DFT results

[r2SCAN ΔSCF on r2SCAN+rVV10 geometries] SiO2 (amorphous, dried, strained and exposed Si, free OH: 1.4/nm²), Si atom (bonded to 3 O and C) of intact adsorbed SiPh(OMe)3, areal coverage of 0.69 per square nanometer (remark: not checked against measurements; one small patch, and a learned potential made the glass; the surface is metastable, as it has a lower form; at best metastable, as a reacted form is lower): core-level Si 2p3/2 binding-energy shift relative to Si bonded to 3 O and C in gaseous SiPh(OMe)3 = 1.46 eV, initial-state part of the Si 2p3/2 shift (relative to Si bonded to 3 O and C in gaseous SiPh(OMe)3) = 2.15 eV, final-state (screening) part of the Si 2p3/2 shift (relative to Si bonded to 3 O and C in gaseous SiPh(OMe)3) = -0.69 eV
[PBEsol ΔSCF on r2SCAN+rVV10 geometries] wurtzite ZnO(10-10) fluorinated to 11.9 F/nm², Si atom (bonded to 2 N and 2 C) of intact adsorbed SiMe2(NMe2)2, areal coverage of 0.75 per square nanometer (remark: not checked against measurements; the surface is metastable, as it has a lower form; a bond of the surface opens): Si 2p3/2 core-level shift (CLS) referenced to Si with 2 N and 2 C bonded neighbours in an isolated SiMe2(NMe2)2 molecule = 1.65 eV